crystal & symmetry & system & theory & remark & result \\
\hline
Sr$_5$Pt$_2$Sn & I4/mcm & Ca incorporated on the Sr sublattice ($\mathrm{Ca_{Sr}}$) (3-fold site), 5% Ca & SOGGA11 & - & average DOS within approximately ±0.4 eV of the Fermi level 0.561 states/eV per atom \\
RuZn3Cd3 & C2/m & - & WC & - & average DOS within approximately ±0.4 eV of the Fermi level 0.392 states/eV per atom \\
CaMg6Cu6 & C2/m & neutral Mg vacancy (site 3 of 3), 26-atom cell & r²SCAN & - & average DOS within approximately ±0.4 eV of the Fermi level 0.391 states/eV per atom \\
YAgPd$_4$Bi$_2$ & P4/mmm & - & MS0 & - & average DOS within approximately ±0.4 eV of the Fermi level 0.470 states/eV per atom \\
Sr5BiAs2 & I4/mcm & neutral As vacancy, 32-atom cell & HISS & - & average DOS within approximately ±0.4 eV of the Fermi level 0.287 states/eV per atom \\
In$_4$AsSb$_3$ & P3m1 & neutral In-on-Sb antisite defect ($\mathrm{In_{Sb}}$) (site 1 of 3), 32-atom cell & HSE12s & - & average DOS within approximately ±0.4 eV of the Fermi level 0.138 states/eV per atom \\
RuSn$_2$ & I4/mcm & Be incorporated on the Sn sublattice ($\mathrm{Be_{Sn}}$), 1 in 16 & LDA & - & average DOS within approximately ±0.4 eV of the Fermi level 0.648 states/eV per atom \\
IrPt$_3$Ge$_4$ & Pm & neutral Ir-on-Pt antisite defect ($\mathrm{Ir_{Pt}}$) (site 2 of 3), 32-atom cell & LDA & - & average DOS within approximately ±0.4 eV of the Fermi level 0.278 states/eV per atom \\
ZrNbSb & I4/mmm & neutral Zr-on-Nb antisite defect ($\mathrm{Zr_{Nb}}$), 30-atom cell & MGGAC & - & average DOS within approximately ±0.4 eV of the Fermi level 0.492 states/eV per atom \\
CaCuAl & P31m & Ga incorporated on the Al sublattice ($\mathrm{Ga_{Al}}$), 1 in 9 & HSE12s & - & average DOS within approximately ±0.4 eV of the Fermi level 0.408 states/eV per atom \\
MgYRh & P31m & - & r2SCAN+D3(BJ)-ATM+SOC & - & average DOS within approximately ±0.4 eV of the Fermi level 0.523 states/eV per atom \\
ScHfPd$_4$Si$_2$ & Amm2 & As incorporated on the Si sublattice ($\mathrm{As_{Si}}$) (next to 6 Pd and 3 Sc), 1 in 8 & SOGGA & - & average DOS within approximately ±0.4 eV of the Fermi level 0.465 states/eV per atom \\
Ba$_2$Cu$_4$SnSb$_3$ & P$\bar{4}$m2 & neutral missing Sb atom ($\mathrm{V_{Sb}}$) (5-fold site), 30-atom cell & PBEsol & doubtful: this method may have relaxed the cell to another structure than the given one & average DOS within approximately ±0.4 eV of the Fermi level 0.393 states/eV per atom \\
Cu$_3$AsTe$_4$ & I$\bar{4}$2m & Ge incorporated on the As sublattice ($\mathrm{Ge_{As}}$), 1 in 4 & HSE06 & - & average DOS within approximately ±0.4 eV of the Fermi level 0.210 states/eV per atom \\
Ir$_2$Al$_8$Ge & C2/m & Sn incorporated on the Al sublattice ($\mathrm{Sn_{Al}}$) (15-fold site), 4.17% Sn & HSE06 & - & average DOS within approximately ±0.4 eV of the Fermi level 0.188 states/eV per atom \\
Mn$_6$AlGa & P4/mmm & - & PBEsol & - & average DOS within approximately ±0.4 eV of the Fermi level 1.366 states/eV per atom; spin polarisation in the vicinity of the Fermi level 16.34 %; maximum atom-resolved spin moment 1.010 Bohr magnetons; MCA energy (positive for easy-axis anisotropy) -0.069 meV per atom; MAE per unit volume (positive for easy-axis anisotropy) -0.974 MJ/m³; orbital magnetic moment of the most magnetic element 0.005 Bohr magnetons \\
cadmium selenide (CdSe) & Fm$\bar{3}$m & Bi incorporated on the Cd sublattice ($\mathrm{Bi_{Cd}}$), 1 in 16 & mBEEF & - & average DOS within approximately ±0.4 eV of the Fermi level 0.093 states/eV per atom \\
BaAl$_2$Ge$_2$ & I4/mmm & Sn incorporated on the Ge sublattice ($\mathrm{Sn_{Ge}}$), 1 in 10 & optB88-vdW & - & average DOS within approximately ±0.4 eV of the Fermi level 0.247 states/eV per atom \\
Mg$_{12}$Sc & I4/mmm & - & LDA & - & average DOS within approximately ±0.4 eV of the Fermi level 0.492 states/eV per atom \\
Y2ScAs2 & P4/mbm & Al substituting for As, 1 in 12 & r²SCAN & - & average DOS within approximately ±0.4 eV of the Fermi level 0.641 states/eV per atom \\
Mg3Y3Cu2Ga & P31m & neutral Cu vacancy, 27-atom cell & LDA & - & average DOS within approximately ±0.4 eV of the Fermi level 0.774 states/eV per atom \\
ScPt2Ag & I4/mmm & Cd substituting for Ag, 1 in 8 & PBEsol & - & average DOS within approximately ±0.4 eV of the Fermi level 0.357 states/eV per atom \\
Heusler VRu$_2$Ga & - & Fe incorporated on the Ru sublattice ($\mathrm{Fe_{Ru}}$), 1 in 16 & r²SCAN & - & average DOS within approximately ±0.4 eV of the Fermi level 0.224 states/eV per atom \\
FeAlGe & I4mm & - & PBEsol & - & average DOS within approximately ±0.4 eV of the Fermi level 0.331 states/eV per atom; spin polarisation in the vicinity of the Fermi level 17.16 %; maximum atom-resolved spin moment 1.123 Bohr magnetons \\